Calculated properties

PET-MAD-S 1.6 (machine-learned potential) gives GaAl2InAs3Sb in No. 1 (58% unlike-species pairs, P1 ordering) an arithmetic mean of the Voigt and Reuss shear moduli of 32.48 GPa, an isotropic Young's modulus in the Voigt–Reuss–Hill (VRH) scheme of 82.40 GPa, a Γ-point frequency of the computational cell's topmost phonon branch of 351.8 cm-1, an energy difference ΔE with respect to the Cm arrangement having 54% dissimilar-atom pairs of 0.583 meV per atom, a Poisson's ratio (Voigt–Reuss–Hill average) of 0.269 and a hardness (Vickers, empirical estimate) of 4.904 GPa. PET-OMat-S (machine-learned potential) predicts that Cd3AgPd3Co in No. 99 has an arithmetic mean of the Voigt and Reuss shear moduli of 30.16 GPa, an isotropic Young's modulus in the Voigt–Reuss–Hill (VRH) scheme of 81.76 GPa, a second-order elastic constant C11 of 122.3 GPa, a second-order elastic constant C12 of 70.59 GPa, a second-order elastic constant C13 of 86.20 GPa and a second-order elastic constant C33 of 119.5 GPa.